{"compound": "SnSi5C4Ge2", "space_group": "P3m1", "method": "SevenNet-0 (machine-learned potential)", "elastic constant C44 [GPa]": 41.92, "Poisson's ratio (Hill average)": 0.323, "Vickers hardness (empirical estimate) [GPa]": 7.391}
{"compound": "In3GaS4Te2", "space_group": "Cm", "method": "SOGGA", "theoretical band gap [eV]": 0.00}